First-principles data

tetragonal Cs<sub>2</sub>PdHgICl<sub>5</sub> (I4mm)
functional: SevenNet-0 (machine-learned potential)
remark: doubtful: the cell and its end members may not have kept one structure
ΔE<sub>mix</sub> vs. I4/mmm Cs<sub>2</sub>PdHgCl<sub>6</sub> and I4/mmm Cs<sub>2</sub>PdHgI<sub>6</sub>: 12.36 meV per atom